First-principles data

At the optB88-vdW//rev-vdW-DF2 level, the elementary step SiHOCH(CH2N(CH3)2)(CH3)* → SiH* + dmap* over Ni(111) (dmap: 1-dimethylamino-2-propoxide) (remark: the same calculation in rev-vdW-DF2 missed its lab check) shows a barrier height from the adsorbed reactant to the transition state of 0.91 eV.